When an ordinary Al–O bond near the interface between the Al2SiO5 film and the GaN(0001) surface (1.1 Å into the amorphous Al2SiO5 from interface 2, the N face, (000-1), of GaN against Al2SiO5, total charge 0, reaction: Al-O + H2 → Al-H + H-O) is calculated with RPBE + transition-state theory with a kT/h prefactor (remark: one path at one site in one model; the bonds that change differ from those named; not checked against measurements), the log10 of the zero-point-corrected forward rate per second (at 125 °C) is -1.8 and the log10 of the zero-point-corrected forward rate per second (at 400 °C) is 4.4.

We ran r2SCAN+rVV10 on the reaction Hf-N + H2 → Hf-H + H-N of one molecule with one Hf-N bond in non-crystalline Hf2Si2O5N2 (at one 2.01 Å bond picked for a low transition state, with the attacked Hf bonded to 3 O and 2 N, and the leaving N to 4 Hf at angles of 96°, 103° and 151° to the bond) (remark: a learned potential made the glass; other bonds change too; the attacked bond doesn't fully break) and found that its zero-point correction to the reaction energy (from the free gas and the empty glass) is 0.24 eV.

When F on O's site next to Zr on Al's site in α-Al2O3 (R-3c) (charge -1, spin 1/2, about C1 symmetry, nucleus: O with 4 Al at 1.88 to 1.98 Å, 3.3 Å from the atom with the most spin) is calculated with DFT-HSE06, the principal ¹⁷O hyperfine value (smallest in size) is -34.5 MHz, the principal ¹⁷O hyperfine value (middle in size) is -34.7 MHz, the principal ¹⁷O hyperfine value (largest in size) is -49.6 MHz and the core-polarization part of the isotropic ¹⁷O hyperfine coupling is 3.39 MHz.

We ran r2SCAN on HSE06 geometries on Sr replacing Hf in ordered Hf0.5Zr0.5O2 (No. 7) (polar orthorhombic phase, Hf and Zr in alternate (001) planes, charge -1, spin 1/2, about C1 symmetry, nucleus: Sr with 8 O at 2.32 to 3.06 Å, part of the defect, 2.34 Å from the atom with the most spin) (remark: this charge is never the stable one) and found that its quadrupole coupling eQVzz/h of ⁸⁷Sr is -57.2 MHz and its net spin on the atom (in its Voronoi cell) is 0.021 electrons.

When a Si dangling bond (backed by two Si and one Ge, a centre of the Pb family) with Sb in place of the Si near the interface of SiO2 on Si0.75Ge0.25(001) with the in-plane lattice parameter of the Si0.75Ge0.25 fixed to that of Si (0.9 Å into the Si0.75Ge0.25 from interface 1) is calculated with DFT-HSE06 (remark: one site in one model; not checked against measurements), the passivation reaction energy (negative if exothermic) exchanging atoms with rhombohedral Sb and Si (Fermi level at mid-gap of Si0.75Ge0.25) is -0.94 eV.

We ran r2SCAN on HSE06 geometries on the complex formed by La replacing Hf and Ta replacing Hf in HfO2 (No. 29) (charge -1, spin 1/2, about C1 symmetry, nucleus: O with 1 Ta at 2.13 Å and 3 Hf at 2.14 to 2.23 Å, 2.13 Å from the atom with the most spin) (remark: the electron may be partly the host's own; in a test radical the isotropic part was over 25% off the all-electron value) and found that its isotropic ¹⁷O hyperfine coupling a is -4.56 MHz and its axial ¹⁷O hyperfine coupling b (A∥ = a + 2b) is -3.76 MHz.

When an Ar interstitial defect in Si2CN4 (No. 41) is calculated with DFT-HSE06 (remark: the carriers may be the host's own; a lower state may be missing; a charge may not be stable; this method missed its lab check), the lowest stable charge is -4 e.

We ran DFT-HSE06 on the complex formed by a substitutional As atom and a C self-interstitial in cubic diamond (C) (charge 0, spin 1/2, about Cs symmetry, nucleus: C with 4 C at 1.45 to 1.59 Å, 2.27 Å from the atom with the most spin, mean of 2 alike) (remark: its atoms moved far from the named sites) and found that its isotropic ¹³C hyperfine coupling a is 30.6 MHz, its axial ¹³C hyperfine coupling b (A∥ = a + 2b) is 3.48 MHz, its net spin on the atom (in its Voronoi cell) is 0.028 electrons, its net s spin on the atom (in its PAW sphere) is 0.004 electrons and its net p spin on the atom (in its PAW sphere) is 0.015 electrons.

When selenium-doped 2H-MoS2 (P63/mmc) at a doping level of 7.7×10²⁰ atoms/cm³ (2.08% S-site substitution) (bulk layered crystal, periodic array of neutral dopants, at the undoped r2SCAN+rVV10 lattice, site symmetry 3m) is calculated with r2SCAN+rVV10 (remark: not checked against measurements), the mean nearest-neighbor distance of Se is 2.523 Å, the displacement of Se from the lattice site is 0.15 Å and the mean nearest-neighbor distance of the replaced atom in the undoped host is 2.405 Å.

When monoclinic (P21/c) ZrO2 with Mg on 3.12% of the cation sites and Mo on 3.12% of the cation sites (stress-free, one quasi-random Zr30MgMoO64 cell) is calculated with HSE06 on r2SCAN+rVV10 geometries (remark: not checked against measurements), the calculated band gap (counting any defect levels) is 3.01 eV.

We ran a mean-field microkinetic model on r2SCAN+rVV10//rev-vdW-DF2 (worse than guessing on published processes) on thermal ALD of RuAl on Al-terminated RuAl(100) using RuH2(PF3)4 followed by AlH3(N(CH3)3) (doses: 10 Pa for 2 s then 100 Pa for 10 s, with 5 s purges) (remark: this model missed its lab check; growth from the precursor alone may be false; some by-products' volatility is assumed; the cycles deposit an excess of the co-reactant's metal, with solid AlP favoured; the co-reactant alone keeps depositing its own metal) and found that its net Ru growth per cycle (400 °C) is 0.047 atoms/nm².

We ran r2SCAN+rVV10 on Rh(111) slab, initially bare, with Br surface coverage of 5.4 atoms per square nanometre (0.75 nm² cell) (remark: r2SCAN+rVV10's magnetism here may be an artefact; this method missed its lab check on level shifts) and found that its work function is 4.83 eV and its change in work function from the unmodified surface is -0.42 eV.

We ran r2SCAN+rVV10 on polar orthorhombic (Pca21) Hf0.75Zr0.25O2 with Mg on 6.25% of the cation sites and compensating vacancies on 3.12% of the O sites (stress-free, one quasi-random Hf23Zr7Mg2O62 cell, uniform polarization reversal through the tetragonal structure) (remark: not checked against measurements) and found that its switching barrier is 39.3 meV per formula unit, its energy of the reversed state relative to the start, with the dopants left in place is 4.0 meV per formula unit and its spontaneous polarization (half the charge switched along c) is 46.4 μC/cm².

We ran binary-encounter-Bethe (BEB) theory on G0W0 levels//ωB97X-D3(BJ) on gaseous BMe2(OiPr) (name: isopropoxydimethylborane) (remark: not checked against measurements) and found that its electron-impact ionization rate coefficient (Maxwellian electrons, kT = 2 eV) is 2.5e-16 m³/s, its electron-impact ionization rate coefficient (Maxwellian electrons, kT = 3 eV) is 2.6e-15 m³/s, its electron-impact ionization rate coefficient (Maxwellian electrons, kT = 5 eV) is 2e-14 m³/s and its electron-impact ionization rate coefficient (Maxwellian electrons, kT = 10 eV) is 1.2e-13 m³/s.

When an O atom (bonded to 2 In and 1 Ga; 3.07 Å from the defect) at interstitial H (charge -1; as a hydroxyl; nearest metals In at 2.4 Å, Ga at 2.4 Å, Ga at 2.5 Å, Ga at 2.8 Å and Ga at 3.1 Å) in amorphous In-Ga mixed oxide with a molar In-to-Ga ratio of 1:1 is calculated with HSE06 on r2SCAN geometries (remark: such values missed their lab check; a learned potential made the glass; it may ionize in a larger cell; metals trap two of the electrons, and in HSE06 such forms are almost never as stable as charge +1; the sign means little, as η is near 1), the quadrupole coupling C_Q of ¹⁷O is 4.59 MHz.

When a H interstitial defect in B1 PbSe (with the pure elements as reservoirs) is calculated with rev-vdW-DF2 with HSE06 band edges (remark: not checked against measurements), the formation energy with Fermi level in mid gap is 1.05 eV and the most stable charge with Fermi level in mid gap is 1 e.

We ran RPBE ΔSCF on r2SCAN+rVV10 geometries on a Cl atom (in Cl2MoO; bonded to Mo, and to Ir of the surface) of the adsorbed product of the step MoO2Cl2 → MoOCl2* + O* on bare Ir(111) (coverage 0.98 per nm²) (remark: its lab check passed, but had no case like this; the product may have lower forms) and found that its core-level Cl 2p3/2 binding energy (from the Fermi level, calibrated to one measured line) is 198.68 eV.

We ran PBEsol with a finer k-mesh on r2SCAN+rVV10 geometries on a shorted MIM capacitor with a wurtzite Al0.67Sc0.33N(0001) dielectric and Mo(110) electrodes (8 cation planes thick, ordered alloy with zigzag chains of the rarer cation, bcc Mo strained to fit the film, abrupt single-domain model, polarized from bottom to top, with one N vacancy in the layer of cation plane 4 from the bottom, one per 83 Å², neutral cell) (remark: not checked against measurements) and found that its vacancy formation energy (relative to N2 at 0 K, uncorrected) is 4.30 eV.

We ran HSE06 on r2SCAN geometries on an O atom (bonded to 3 In; 3.52 Å from the defect) at an O vacancy (charge 0; the missing O was bonded to 2 In and 2 Ga; nearest metals Ga at 1.6 Å, In at 1.8 Å, In at 2.5 Å, Ga at 2.8 Å and Zn at 2.9 Å) in a-In–Ga–Zn–O with cation ratio In:Ga:Zn = 2:3:1 (remark: such values missed their lab check; a learned potential made the glass) and found that its quadrupole coupling C_Q of ¹⁷O is 6.08 MHz.

When the aqueous cleavage of the Si-H bond of Si-H on the dimer of a nine-atom cage cut from Si(100) and capped with H (a cluster model of silicon) by acid hydrolysis with H3O⁺ (3 further explicit waters, etchant at 1 mol/L, direct path with no adduct) is calculated with LC-ωPBE-D3(BJ)/SMD//B3LYP-D4 (remark: this method missed its lab check; probably too high, as the hydronium must stay beside the bond), the Gibbs energy of the reactant complex relative to the separated reactants (25 °C) is 31.4 kJ/mol, the Gibbs energy of the transition state relative to the separated reactants (Si-O forms, Si-H breaks and H transfer, 25 °C) is 178.4 kJ/mol and the Gibbs energy of the product complex relative to the separated reactants (25 °C) is -0.7 kJ/mol.

We ran harmonic transition-state theory on rev-vdW-DF2 on the reaction Ni(CH2CHCH2)(Cp)* → Ni(CH2CCH2)(Cp)* + H* on Ni-terminated δ-Ni2Si(100) (axes b < a < c) precovered with 2.9 N(CH3)2 per nm² (1.05 nm² cell) (remark: this method missed its lab check on clean surfaces' barriers; the layer rearranges into a higher form than its reference, and a lower one may exist; may be too fast, as any rise to the separated fragments isn't counted) and found that its log10 of the reaction probability per collision from the gas (300 °C, if the layer doesn't block it) is -3.2.

We ran r2SCAN+rVV10 on α-PbO2-type TiO2 with 1 In and 1 P both substituting for Ti per 16 formula units (lowest arrangement found, stress-free, space group P1) (remark: not checked against measurements; the α-PbO2-type cell's phonons weren't tested) and found that its mean bond length of In is 2.142 Å, its effective coordination number of In is 5.8, its mean bond length of Ti is 1.930 Å, its effective coordination number of Ti is 5.3, its mean bond length of P is 1.562 Å and its effective coordination number of P is 4.

When Mg on Si's site next to Ti on Si's site in β-Si3N4 (P63/m) (net spin 1 μB at charge -1 and 0 μB at charge -2) is calculated with HISS (remark: such values missed their lab check), the emission width at 0 K (electron capture at charge -1) is 0.71 eV and the emission width at 0 K (hole capture at charge -2) is 0.64 eV.

We ran PBEsol on HSE06 geometries on the complex formed by N replacing O and Ti replacing Mg in rock-salt MgO (charge 0, spin 1/2, about C4v symmetry, nucleus: O with 5 Mg at 2.12 to 2.14 Å and 1 Ti at 2.20 Å, 2.2 Å from the atom with the most spin) and found that its isotropic ¹⁷O hyperfine coupling a is 0.10 MHz, its axial ¹⁷O hyperfine coupling b (A∥ = a + 2b) is -0.45 MHz, its quadrupole coupling eQVzz/h of ¹⁷O is -0.13 MHz and its net spin on the atom (in its Voronoi cell) is -0.001 electrons.

We ran rev-vdW-DF2 on an ordered monolayer of the phosphonic acid C18H39O3P (R-PO(OH)2 → RPO3* + H2, R = octadecyl) on bare Co(0001) (3.81 molecules per nm², 1 per cell) (remark: this kind of calculation missed its lab check; such changes were mostly too negative) and found that its change in work function on coating is -0.83 eV.

We ran DFT-r2SCAN on an O atom (bonded to 2 In and 1 Ga; 3.14 Å from the defect) at interstitial H (charge -1; as a hydroxyl; nearest metals Ga at 2.4 Å, Zn at 2.4 Å, Ga at 2.5 Å, Ga at 2.5 Å and In at 2.8 Å) in a-In–Ga–Zn–O with cation ratio In:Ga:Zn = 1:4:1 (remark: not checked against measurements; a learned potential made the glass; metals trap two of the electrons, and in HSE06 such forms are almost never as stable as charge +1; without the cell's charged background, about 0.2 eV higher per unit of positive charge; with the core hole its sign may differ) and found that its initial-state O 1s binding-energy shift (relative to its element's mean in the defect-free film) is -0.76 eV and its initial-state O 1s binding-energy shift (relative to the same atom without the defect) is -0.21 eV.

We ran HSE06 on r2SCAN geometries on an Ni atom inserted into amorphous As2Se3 (charge -1, Fermi level at mid-gap, mean over cells' lowest sites) (remark: not checked against measurements; a learned potential made the glass; the guest binds to a flaw of the glass in some cells) and found that its solution energy (against a free Ni atom) is -3.41 eV.

When an O vacancy near the interface of Al2O3 on Ga-terminated GaAs(001) (0.1 Å into the amorphous Al2O3 from interface 2, the lower cation-terminated (001) face of GaAs against Al2O3, at a site bonded to 1 Al + 2 Ga) is calculated with DFT-HSE06 (remark: one site in one model; this method missed its lab check), the isotropic Ga-69 hyperfine coupling of the atom with the most spin (charge state +1) is 449.6 MHz.

When the elementary step SiH2N(C(CH3)(NCH3))(CH3)* → SiHN(C(CH3)(NCH3))(CH3)* + H* on CoSi2(110) with mixed Co/Si termination is calculated with rev-vdW-DF2 (remark: this method missed its lab check), the activation barrier from the adsorbed reactant is 0.13 eV.

When Si–N bond cleavage in Si(CH3)2(NH2)-NHSiH3 (SiCN cluster model) by HO2⁻ in aqueous solution with the anion's O–O bond left intact (3 further explicit waters, etchant at 1 mol/L, associative path) is calculated with ωB97M-V/SMD//B3LYP-D4 (remark: this method missed its lab check; ωB97M-V's Si-N barriers are far below those from measured etch rates), the Gibbs energy barrier at 25 °C (largest rise from the reactants or any minimum reached first) is 77.6 kJ/mol, the log10 of the Eyring rate per bond in s⁻¹ (25 °C, 1 mol/L of etchant) is -0.8 and the log10 of the second-order Eyring rate constant per bond in L mol⁻¹ s⁻¹ (25 °C, dilute limit) is -0.8.

We ran optB88-vdW//rev-vdW-DF2 on Si2H6 adsorbed on Co/Si-terminated CoSi(100) precovered with 8.5 Cl per nm² (1.17 nm² cell) (remark: the same calculation in rev-vdW-DF2 missed its lab check on clean surfaces; the surface itself rearranges; it may split as it lands; an adsorbed state may be short-lived; it binds differently on the clean surface) and found that its change in adsorption energy from the clean surface (positive if weaker) is 1.65 eV.

We ran harmonic transition-state theory on optB88-vdW//rev-vdW-DF2 on the reaction Ru(dmpd)2* + H* → Ru(dmpd)* + Hdmpd* on Ru(0001) precovered with 5.0 H per nm² (1.59 nm² cell, Hdmpd: 2,4-dimethyl-1,3-pentadiene, dmpd: 2,4-dimethylpentadienyl) (remark: the same calculation in rev-vdW-DF2 missed its lab check on clean surfaces' barriers; the search may have missed a lower arrangement of the layer; only an estimate, as no saddle converged; may be too fast, as any rise to the separated fragments isn't counted) and found that its log10 of the forward rate constant in s⁻¹ (200 °C, per site at unit coverages) is 5.3, its log10 of the forward rate constant in s⁻¹ (300 °C, per site at unit coverages) is 6.5 and its log10 of the forward rate constant in s⁻¹ (400 °C, per site at unit coverages) is 7.3.